## AuFe2RbBr8 in #2
r2SCAN+U+rVV10 results
mean atomic volume: 31.7 Å³ per atom

## ZnKP3O9 in #146
r2SCAN shifted to the HSE06 gap results
n_⊥c (λ = 589 nm): 1.54
refractive index along the c axis at 589 nm: 1.52

## Sn3Tl5Br12 in #189
r2SCAN+rVV10 results
density of states at the Fermi level with spin-orbit coupling: 0.39 per eV per atom

## Ni9Zn2Sb in P4/mmm
r²SCAN results
Ni 3d orbital occupancy per atom: 8.9
barycentre of the filled part of the Ni 3d band referenced to the Fermi energy: -1.86 eV
Zn 3d orbital occupancy per atom: 10
barycentre of the filled part of the Zn 3d band referenced to the Fermi energy: -7.18 eV
Sb 5s orbital occupancy per atom: 1.6
barycentre of the filled part of the Sb 5s band referenced to the Fermi energy: -10.85 eV